Computed values

At the SOGGA level, NbTi2RuN4 in P3m1 shows a cell volume per atom of 10 Å³/atom.
According to PET-OMAD-S+D3(BJ) (machine-learned potential), Ag2GaBSe4 in I-4 has an elastic constant C11 of 99.97 GPa, an elastic constant C12 of 70.14 GPa, an elastic constant C13 of 63.64 GPa, an elastic constant C33 of 81.74 GPa and an elastic constant C44 of -33.34 GPa.
At the LDA level, HfMoS3Te in P3m1 (at 3 GPa) shows a mean density of states in a window of roughly ±0.2 eV centred on E_F of 0.644 states/eV per atom.
At the SCAN0 level, Co2SbAsS2 in P2_1 shows a cell volume per atom of 15 Å³/atom.